Simulation summary

When heavily oxygen-doped GaAs (F-43m, 1.4×10²¹ dopant atoms/cm³ on 6.25% of the arsenic sites) (neutral dopants arranged periodically, fixed undoped r2SCAN cell, without spin-orbit interaction) is calculated with DFT-r2SCAN (remark: not checked against measurements; its carriers are neither clearly free nor bound), the L-valley energy relative to the conduction band minimum in the undoped host is 0.411 eV.